DFT-PBEsol run on N replacing O in the TiN(001) / a-HfO2 / TiN(001) stack, interface #1, 2.4 Å from the electrode's outermost atomic layer, first shell of 2 Hf and 1 Ti, 8.6×10¹³/cm² (remark: one site in one model; includes another atom's leaving its site) finished: Bader electron transfer from the defect to the electrode = -0.37, atoms-in-molecules (AIM) net charge on the nitrogen atom = -1.63 e